Simulation summary

[r2SCAN+rVV10] hydroxylated (010) surface of β-Ga2O3, with terminal and bridging OH at 5.8 and 5.8 nm⁻² respectively, etch step *Ga + *OH + HF(g) + H2O(g) → *Ga-F + H2O(g) + H2O(g) (HF turning OH into H2O, with H2O as the proton's relay), cell area 1.37 nm²: ΔZPE for co-adsorption of both molecules prior to reaction = 0.18 eV, zero-point contribution to ΔE_rxn from separated reactants to separated products = 0.00 eV